First-principles data

- h-boron nitride, aluminum-carbon pair (Al_B–C_B), at the measured lattice, charge 0, spin 1/2, about C1 symmetry, nucleus: B with 3 N at 1.42 to 1.48 Å, 2.49 Å from the atom with the most spin: HSE06 ¹¹B nuclear quadrupole coupling eQV_zz/h 3.34 MHz, nuclear quadrupole coupling asymmetry η 0.07, atomic spin population (Voronoi partitioning) 0.056 electrons, integrated s spin density inside the atomic PAW sphere 0.002 electrons, Np↑ − Np↓ in the atom's PAW sphere 0.029 electrons